Y₂Pd₆Sb₃ [P31m], In_Sb, substitution level 1/9 by HSE06 hybrid DFT -> density of states within about 0.4 eV of the Fermi energy 0.341 states/eV per atom
MgYNi₂Si₂ [P3̄m1], (112̄0) surface, 4.0 Å thick by r2SCAN meta-GGA -> γ_surf 1.47 J/m²
W₄Cr₅ [I4/mmm], (100) surface, 8.9 Å thick by r2SCAN meta-GGA -> density of states within about 0.2 eV of the Fermi energy 0.842 states/eV per atom
Cd₂AlGaBi₂Te₂ [Pm] by r2SCAN meta-GGA -> volume per atom 33.6 A^3/atom
Ni3Sn2Sb [Cmcm], (110) surface, 11.8 Å film by DFT-LDA -> density of states within about 0.2 eV of the Fermi energy 0.594 states/eV per atom
Sr₂BiNbO₆ [R3], neutral V_O (4-fold site), supercell of 30 atoms by RS-DDH -> computed HOMO-LUMO gap 2.042 eV
Pt2PdIn4 [R-3m], (10-11) surface, 10.8 Å film by DFT-LDA (remark: doubtful: it includes the strain energy of another functional's geometry) -> γ_surf 1.01 J/m²
ScZnIn₂ [Cmcm], (001) surface, 5.0 Å thick by r²SCAN+rVV10 -> computed band gap 0.00 eV
CaBi₂O₄ [C2/m], (010) surface, 8.8 Å thick by r2SCAN meta-GGA -> computed minimum direct energy gap 2.520 eV
RuIr₃O₈ [R3̄] by r²SCAN+SOC -> density of states within about 0.4 eV of the Fermi energy 0.584 states/eV per atom
YCrPt₆ [P4/mmm], Au_Pt (next to 8 Pt and 4 Y), substitution level 1/24 by PBEsol+DMFT -> highest long-lived on-site d-electron moment in the paramagnetic (PM) phase 3.815 μ_B, largest instantaneous d-shell magnetic moment 3.996 μ_B
La₂Cu₄AlSn₃ [P4̄m2], neutral V_Cu (site 2 of 3), 30-atom simulation cell, with respect to the elemental phases by HSE06 hybrid DFT (remark: doubtful: it includes the strain energy of another functional's geometry) -> formation enthalpy 0.90 eV
FePdNi4 [C2/m] by GGA-PBEsol -> density of states within about 0.2 eV of the Fermi energy 0.912 states/eV per atom, near-E_F spin polarization -65.98 %, arithmetic mean of the Voigt and Reuss shear moduli 98.69 GPa, Young's modulus (Voigt–Reuss–Hill average) 257.4 GPa, maximum local spin moment 2.873 μ_B, Poisson's ratio from the Hill-averaged bulk and shear moduli 0.304
CoNiCu [P4/nmm], (100) surface, 4.9 Å thick by rev-vdW-DF2 -> net magnetization 0.75 μ_B/atom
Ru₂Pt₃ [R3̄m], (101̄1) surface, 4.7 Å thick by HSEsol -> density of states within about 0.2 eV of the Fermi energy 0.982 states/eV per atom
VRu₃Ge₂ [P4/mmm] by GGA-PBEsol -> shear sound speed (polycrystalline) 3.191 km s⁻¹, elastic-constant Debye temperature T_D 447.8 K
FePt2Ga [I4/mmm] by MACE-MPA-0 (machine-learned potential) -> lowest Γ-point phonon frequency excluding acoustic modes (imaginary reported as negative) 65.28 cm⁻¹
Ni₃Sn₄ [R3̄m], neutral V_Sn (10-fold site), supercell of 28 atoms by r2SCAN meta-GGA -> mean radial shift ⟨Δr⟩ of the defect's first neighbours (negative if inward) -0.058 Å, greatest distance moved by any host atom 0.231 Å
YInAl2N4 [I-4], neutral O interstitial, 40-atom cell by HSE06 hybrid DFT -> computed maximum bandgap in the neighbourhood of the Fermi energy 2.968 eV, computed HOMO-LUMO gap 2.968 eV
Zr₂NiS₄ [Cm], (010) surface, 9.1 Å thick by DFT-LDA -> valence band maximum below the vacuum level 4.75 eV
TaAl [I4₁/amd], Ga_Al, substitution level 1/18 by r²SCAN+SOC -> density of states within about 0.4 eV of the Fermi energy 0.526 states/eV per atom
tetragonal YOCl [P4/nmm], (100) surface, 3.9 Å film by GGA-PBEsol -> valence band maximum below the vacuum level 7.28 eV
hematite (Fe₂O₃), (112̄0) surface, 7.0 Å thick by GGA-PBEsol (remark: doubtful) -> E_vac − E_F 5.48 eV [experimental value: Fe2O3 (R-3c): work function = 3.82 eV (Richardson constant A = 1.16e-2 A/cm2/K2, thermionic emission)]
BaCoTaO5 [C2/c], (010) surface, 9.5 Å film by vdW-DF-C09 -> CBM depth below vacuum 4.39 eV